Q: What does r2SCAN meta-GGA give for the Cl_O–Ga_Zr pair in monoclinic ZrO2 (charge 0, on the O site with 3 Zr at 2.05 to 2.16 Å, atom: Zr with 6 O at 2.06 to 2.23 Å and 1 Cl at 2.49 Å, 2.5 Å from the defect)?
A: The Zr Bader charge q (ground state) is 2.60 e and the Bader charge difference Δq of Zr (defective minus pristine crystal) is -0.07 e.